Within r²SCAN, Ca1 Li2 Si3 in P2/c is found to have a volume of 17.5 Å³/atom.

Within PBE, Rb3HfBi3 in Cm is found to have a volume of 43.7 Å³/atom.